When the oxygen-bridged dimer H-Si(NH)-O-Si-OH strained by +0.5% is calculated with VASP (PBE, initial state), the shift of the nitrogen 1s core level is -0.48 eV and the Si(2p) core-electron binding energy shift at the right atom is 0.90 eV.